Simulation summary

Q: What does r2SCAN give for In-site-doped InP (F-43m) with 7.3×10²⁰ Sn atoms per cm³ (3.7% of that sublattice) (neutral dopant repeated periodically, cell clamped at the dopant-free r2SCAN+rVV10 lattice, SO coupling ignored) (remark: the same calculation in HSE06 missed its lab check; the Fermi level is uncertain; the sampled k-points may miss some valleys)?
A: The Fermi level above the valence band edge is 1.976 eV and the rise of the absorption edge is 0.986 eV.

Q: What does harmonic transition-state theory on optB88-vdW//rev-vdW-DF2 give for the elementary step H2* → 2H* on Rh(111) in the presence of 3.0 CH2CHCH2* per nm² (cell cross-section 1.01 nm^2) (remark: the same calculation in rev-vdW-DF2 missed its lab check on clean surfaces' barriers; an adsorbed state may be short-lived; it may split as it lands)?
A: The log10 of the forward rate constant in s⁻¹ (200 °C) is 12.8, the log10 of the forward rate constant in s⁻¹ (300 °C) is 12.8 and the log10 of the forward rate constant in s⁻¹ (400 °C) is 12.8.

Q: What does ωB97M-V//ωB97X-D3(BJ) give for the gas-phase dissociation CHF2CF2CH2F → CH2FCF2 + CHF2 (parent molecule: 1,1,2,2,3-pentafluoropropane) (remark: not checked against measurements)?
A: The bond dissociation energy at 0 K is 3.98 eV.

Task: estimate the r2SCAN result for Ta (space group Im-3m, no. 229) (under uniaxial tension along [100], all other stress components relaxed) (remark: not checked against measurements).
Answer: engineering tensile strain at the peak stress 16.4 %

Q: What does transition-state theory on ωB97M-V//r2SCAN+rVV10 give for the reaction N-H* + Ru(EtCp)(NC4H4) → N-Ru(EtCp)* + pyrrole (Ru(EtCp)(NC4H4) = (ethylcyclopentadienyl)(pyrrolyl)ruthenium) on a-Si3N4 with 4.3 NH2/nm² and 4.3 NH/nm² (A = 1.16 nm², P = 10 Pa) (remark: r2SCAN+rVV10 missed its lab check on sticking probabilities; its edge-sharing tetrahedra may be unusually reactive; one patch of a glass that a learned potential made; the slab has a lower form)?
A: The log10 of the net rate per site in s⁻¹, ignoring competing reactions (150 °C) is -15.0, the log10 of the net rate per site in s⁻¹, ignoring competing reactions (250 °C) is -11.4, the log10 of the net rate per site in s⁻¹, ignoring competing reactions (350 °C) is -9.0 and the log10 of the net rate per site in s⁻¹, ignoring competing reactions (450 °C) is -7.2.

Task: estimate the transition-state theory on r2SCAN-D4//PBE0-D3(BJ) result for the gas-phase reaction GaCl2(NEtMe) → GaHCl2 + MeN=CHMe (remark: not checked against measurements).
Answer: log10 of the high-pressure rate constant in s⁻¹ (200 °C) -4.0, log10 of the high-pressure rate constant in s⁻¹ (300 °C) -1.0 and log10 of the high-pressure rate constant in s⁻¹ (400 °C) 1.1

Task: estimate the optB88-vdW//rev-vdW-DF2 result for SiI3OC(CH3)(CHC(CH3)(O)) adsorbed on Si-terminated IrSi(011) (axes b < a < c) (remark: the same calculation in rev-vdW-DF2 missed its lab check on binding energies; a lower, chelated state may have been missed).
Answer: harmonic free energy of adsorption at 10 Pa (200 °C) -1.05 eV, harmonic free energy of adsorption at 10 Pa (300 °C) -0.72 eV and harmonic free energy of adsorption at 10 Pa (400 °C) -0.40 eV

Q: What does r2SCAN give for an O atom (bonded to 3 In and 1 Ga at 2.04 to 2.26 Å) in amorphous In-Ga oxide (In:Ga = 2:1) (defect-free, quenched sample 2) (remark: such values missed their lab check; a learned potential made the glass)?
A: The quadrupole coupling C_Q of ¹⁷O is -1.65 MHz and the field-gradient asymmetry η is 0.65.

Task: estimate the PBE0-D3(BJ)/SMD//B3LYP-D4 result for Zr–O bond cleavage in Zr(OH)3-OZr(OH)3 (a cluster model of ZrO2) by H2PO4⁻ in aqueous solution (explicit solvation by 3 extra H2O, etchant conc. 1 M, alternate mechanism to the lowest found, via initial addition of the new ligand to the metal) (remark: this method missed its lab check; the metal has fewer neighbors than in many solids, so may react far more easily than its film; the metal may hold too few waters; ωB97M-V's barriers on metals are below measured ones; forms with a further bridge, which can be much lower, were left out).
Answer: Gibbs energy barrier at 25 °C (largest rise from the reactants or any minimum reached first) 49.0 kJ/mol

Task: estimate the r2SCAN+rVV10 result for dimerized Si0.5Ge0.5(100) (2×1) with one Cl at each end of every dimer, after O adsorption at an areal density of 19.6 atoms per nm² (1.23 nm^2 surface supercell) (remark: a rebuilt layer, which a real surface needn't reach; from a provisional projection; one random arrangement of the alloy).
Answer: mean ICOHP of the intact back bonds to Ge before the modification (surface Si bonded to 3 O of the added atoms) -5.41 eV and mean ICOHP of the intact back bonds to Ge after the modification (surface Si bonded to 3 O of the added atoms) -5.81 eV

Task: estimate the ωB97M-V//ωB97X-D3(BJ) result for gaseous MnO2 (name: manganese dioxide) (remark: not checked against measurements).
Answer: vertical electron affinity 2.25 eV and adiabatic electron affinity 2.54 eV

Task: estimate the transition-state theory on rev-vdW-DF2//r2SCAN+rVV10 result for bis(ethylcyclopentadienyl)ruthenium adsorbed on a full inhibitor layer of (3-aminopropyl)triethoxysilane (bound by APTES + H* → SiC7H18NO2* + C2H6O; 1.4 per nm²) on amorphous SiO2 surface with an OH density of 4.1 nm⁻² (simulation cell cross-section 1.45 nm²) (remark: not checked against measurements; one patch of a glass that a learned potential made; the slab has a lower form; with estimated vibrations).
Answer: Arrhenius activation energy of molecular desorption (250 °C) 0.67 eV, log10 of the rate constant of molecular desorption in s⁻¹ (150 °C) 10.2, log10 of the rate constant of molecular desorption in s⁻¹ (250 °C) 11.8 and log10 of the rate constant of molecular desorption in s⁻¹ (350 °C) 12.8

Task: estimate the r2SCAN on HSE06 geometries result for P on N's site in wurtzite AlN (space group P63mc) (charge +3, spin 1/2, about C1 symmetry, nucleus: Al with 4 N at 1.87 to 1.91 Å, 4.97 Å from the atom with the most spin) (remark: a lower, rearranged state exists; the isotropic part lacks core polarization).
Answer: isotropic ²⁷Al hyperfine coupling a 8.96 MHz and axial ²⁷Al hyperfine coupling b (A∥ = a + 2b) 2.05 MHz

Q: What does RPBE//rev-vdW-DF2 give for adsorbed NH3 + adsorbed F → adsorbed NH2 + adsorbed HF on Si-terminated CoSi2(111) (remark: not checked against measurements)?
A: The reaction energy (each species adsorbed separately) is 0.81 eV.

Q: What does HSE06-D3(BJ)//r2SCAN+rVV10 give for the reaction BCl3(g) → BCl2* + Cl* (dissociative adsorption) at the two atoms of one dimer (bare Si and bare Si) on otherwise Cl-covered Si(001)-2×1 (2.36 nm² cell) (remark: not checked against measurements)?
A: The adsorption energy before reaction (negative if bound) is -0.41 eV and the reaction energy (from the separated reactants to the product) is -2.35 eV.

Q: What does HSE06-D3(BJ)//r2SCAN+rVV10 give for MoO2Br2 adsorbed on a full inhibitor layer of (dimethylamino)trimethylsilane (bound by SiMe3(NMe2) + H* → SiC3H9* + C2H7N; 2.7 per nm²), less one molecule per cell, on amorphous Al2O3 surface with an OH density of 7.2 nm⁻² (simulation cell cross-section 1.11 nm²) (remark: not checked against measurements; one patch of a glass that a learned potential made; the slab has a lower form)?
A: The molecular adsorption energy (negative if bound) is -1.61 eV.

Task: estimate the r2SCAN+rVV10 result for wurtzite AlN doped with 33.3% Lu on the cation sites ((0001) thin film, in-plane biaxial strain 0%, one Al32Lu16N48 quasirandom supercell, homogeneous ferroelectric switching along the path through the planar h-BN-like configuration) (remark: this method missed its lab check; real films switch at far lower fields).
Answer: intrinsic coercive field from the path's steepest slope (forward) 27.8 MV/cm and intrinsic coercive field from the path's steepest slope (backward) 27.8 MV/cm

Task: estimate the HSE06-D3(BJ)//r2SCAN+rVV10 result for a full inhibitor layer of (tert-butyl)(dimethylamino)dimethylsilane (bound by SiMe2(tBu)(NMe2) + H* → SiC6H15* + C2H7N) on amorphous HfO2 surface with an OH density of 6.7 nm⁻² (1.19 nm² supercell, coverage of 1.7 molecules/nm²) (remark: r2SCAN+rVV10 missed its lab check on layers' densities and losses; one patch of a glass that a learned potential made; this layer may not form).
Answer: mean reaction energy per molecule -1.30 eV and reaction energy of putting back the most weakly held molecule -1.44 eV

Task: estimate the r2SCAN result for wurtzite GaN co-doped with Zn (33.3% of cation sites) and Nb (16.7% of cation sites) (stress-free, Ga24Zn16Nb8N48 SQS supercell, one configuration) (remark: not checked against measurements).
Answer: static permittivity perpendicular to c (at fixed strain) 12.37 and static permittivity along c (at fixed strain) 15.45

Task: estimate the harmonic transition-state theory on RPBE//rev-vdW-DF2 result for the reaction Ta(N(CH3)2)(NH2)* → Ta(N(CH3)2)* + NH2* on N-terminated ε-TaN(10-11).
Answer: log10 of the forward rate constant in s⁻¹ (200 °C) 4.8, log10 of the forward rate constant in s⁻¹ (300 °C) 6.2, log10 of the forward rate constant in s⁻¹ (400 °C) 7.2 and log10 of the backward rate constant in s⁻¹ (300 °C, per site at unit coverages) 1.6

Q: What does one-shot HSE06 on r2SCAN+rVV10 orbitals and geometries give for a Pbcn Hf0.5Zr0.5O2 (111) slab in vacuum (5 cation layers) (Miller indices referred to a 4.9 × 5.7 × 5.2 Å cell, alternating Hf and Zr planes, 2 H2O adsorbed per 48 Å² cell on each surface) (remark: not checked against measurements)?
A: The energy relative to the bulk monoclinic (P21/c) phase and free H2O at 0 K is 154.1 meV per cation and the energy of the crystal that it was cut from relative to the bulk monoclinic (P21/c) phase is 82.2 meV per cation.

Q: What does r2SCAN+rVV10 give for the reaction Hf-O + H2O → Hf-OH + H-O of one molecule with one Hf-O bond in amorphous-phase HfAl2O5 (one representative site: d(Hf–O) = 2.08 Å, attacked Hf neighbors 7 O, leaving O neighbors 1 Al + 3 Hf, ∠Hf–O–X = 100°, 100°, 115° from this bond) (remark: this method missed its lab check on reaction energies; a learned potential made the glass; other bonds change too; the search is unsure in glasses with a metal; the molecule falls apart with no barrier; the attacked bond doesn't fully break)?
A: The free energy of reaction (each gas at 1 bar, 25 °C) is 0.43 eV, the free energy of reaction (each gas at 1 bar, 400 °C) is 1.07 eV and the free energy of reaction (each gas at 1 bar, 900 °C) is 1.87 eV.

Task: estimate the r2SCAN result for an O atom (bonded to 1 In and 2 Ga; 4.00 Å from the defect) at an O vacancy holding one H (charge -1; as H on metal; the missing O was bonded to 4 Ga; nearest metals Ga at 1.7 Å, Ga at 2.0 Å, Ga at 2.2 Å, Ga at 2.2 Å and Ga at 3.3 Å) in amorphous In-Ga oxide (In:Ga = 1:2) (remark: such values missed their lab check; a learned potential made the glass; it may ionize in a larger cell; metals trap two of the electrons, and in HSE06 such forms are almost never as stable as charge +1).
Answer: quadrupole coupling C_Q of ¹⁷O 4.28 MHz and field-gradient asymmetry η 0.55

Task: estimate the HSE06 result for V_O + 2 N (replacing 2 O beside the vacancy) near the a-InGaZnO4/a-SiO2 interface (model no. 2) (d_int = 3.2 Å (in a-InGaZnO4, from interface #1)) (remark: one site in one model; this method missed its lab check).
Answer: isotropic N-14 hyperfine coupling of the atom with the most spin (charge state +1) 30.5 MHz